When H8Si9C4O15F6 (space group P1) is calculated with G0W0 with the Bethe-Salpeter equation (from r2SCAN), the theoretical optical energy gap from BSE on top of G0W0 is 6.86 eV, the lowest direct excitonic transition energy from G₀W₀ and the Bethe–Salpeter equation is 6.86 eV and the theoretical exciton binding energy Eb accounted for in the optical band gap is 0.75 eV. We ran G0W0 with the Bethe-Salpeter equation (from r2SCAN) on Mg5O4Te (space group P-421m) and found that its theoretical optical energy gap from BSE on top of G0W0 is 2.99 eV, its lowest direct excitonic transition energy from G₀W₀ and the Bethe–Salpeter equation is 3.02 eV and its theoretical exciton binding energy Eb accounted for in the optical band gap is 0.26 eV. We ran G0W0 with the Bethe-Salpeter equation (from r2SCAN) on Li2Mg5In2O9 (space group Cm) (remark: estimated for the indirect exciton, with the direct one at 5.34 eV) and found that its theoretical optical energy gap from BSE on top of G0W0 is 5.17 eV. We ran G0W0 with the Bethe-Salpeter equation (from r2SCAN) on tetragonal zircon BiO4V (space group I41/amd) and found that its theoretical optical energy gap from BSE on top of G0W0 is 3.69 eV, its lowest direct excitonic transition energy from G₀W₀ and the Bethe–Salpeter equation is 3.70 eV and its theoretical exciton binding energy Eb accounted for in the optical band gap is 0.46 eV. When lithium indium selenide (LiIn5Se8) (space group F-43m) is calculated with G0W0 with the Wannier-Mott model (from r2SCAN) (remark: with the binding by the Wannier-Mott model), the theoretical optical energy gap from BSE on top of G0W0 is 0.85 eV. We ran G0W0 with the Bethe-Salpeter equation (from r2SCAN) on wadsleyite (Mg2O4Si) (space group Imma) and found that its theoretical optical energy gap from BSE on top of G0W0 is 7.80 eV, its lowest direct excitonic transition energy from G₀W₀ and the Bethe–Salpeter equation is 7.81 eV and its theoretical exciton binding energy Eb accounted for in the optical band gap is 0.56 eV. In the lab, Mg2O4Si (forsterite, Pnma) shows a band gap of 7.8 eV. We ran G0W0 with the Bethe-Salpeter equation (from r2SCAN) on Cs2Li4NaSbTe2 (space group I4/mmm) and found that its theoretical optical energy gap from BSE on top of G0W0 is 2.37 eV, its lowest direct excitonic transition energy from G₀W₀ and the Bethe–Salpeter equation is 2.37 eV and its theoretical exciton binding energy Eb accounted for in the optical band gap is 0.19 eV. When spinel MoNa2O4 is calculated with G0W0 with the Bethe-Salpeter equation (from r2SCAN), the theoretical optical energy gap from BSE on top of G0W0 is 4.64 eV, the lowest direct excitonic transition energy from G₀W₀ and the Bethe–Salpeter equation is 4.67 eV and the theoretical exciton binding energy Eb accounted for in the optical band gap is 2.84 eV. In the lab, MoNa2O4 (Fd-3m) shows an optical gap of 4.57 eV (absorption edge from [F(R)hv]^2 plot, UV-Vis diffuse reflectance). When TlTc2O8 (space group P-1) is calculated with G0W0 with the Bethe-Salpeter equation (from r2SCAN) (remark: estimated for the indirect exciton, with the direct one at 3.04 eV), the theoretical optical energy gap from BSE on top of G0W0 is 2.89 eV. We ran G0W0 with the Bethe-Salpeter equation (from r2SCAN) on Hf5Sn7O24 (space group Pmmm) and found that its theoretical optical energy gap from BSE on top of G0W0 is 4.11 eV, its lowest direct excitonic transition energy from G₀W₀ and the Bethe–Salpeter equation is 4.11 eV and its theoretical exciton binding energy Eb accounted for in the optical band gap is 0.29 eV. We ran G0W0 with the Bethe-Salpeter equation (from r2SCAN) on TiSn2O6 (space group Pbcn) (remark: only a floor, since the binding energy is only a ceiling) and found that its theoretical optical energy gap from BSE on top of G0W0 is 4.01 eV and its lowest direct excitonic transition energy from G₀W₀ and the Bethe–Salpeter equation is 4.01 eV. When InLaO12Sb2Ti2 (space group P312) is calculated with G0W0 with the Bethe-Salpeter equation (from r2SCAN), the theoretical optical energy gap from BSE on top of G0W0 is 4.19 eV and the theoretical exciton binding energy Eb accounted for in the optical band gap is 0.75 eV. We ran G0W0 with the Bethe-Salpeter equation (from r2SCAN) on C16CrF48S7 (space group P1) and found that its theoretical optical energy gap from BSE on top of G0W0 is 1.95 eV, its lowest direct excitonic transition energy from G₀W₀ and the Bethe–Salpeter equation is 1.95 eV and its theoretical exciton binding energy Eb accounted for in the optical band gap is 4.30 eV. We ran G0W0 with the Bethe-Salpeter equation (from r2SCAN) on calcium cadmium oxide (Ca9CdO10) (space group C2/m) and found that its theoretical optical energy gap from BSE on top of G0W0 is 5.28 eV and its theoretical exciton binding energy Eb accounted for in the optical band gap is 0.43 eV. We ran G0W0 with the Bethe-Salpeter equation (from r2SCAN) on ilmenite-type O3SiZn (space group R-3) (remark: estimated for the indirect exciton, with the direct one at 6.73 eV) and found that its theoretical optical energy gap from BSE on top of G0W0 is 6.52 eV.